With RPBE, we obtain for a N dopant on a S site neighboring a Nb dopant on a Mo site in 2H-molybdenum disulfide (2H polytype, at the measured lattice, charge 0, Cs symmetry) an average distance between the defect N atom and 2 neighboring Mo atoms of 1.998 Å.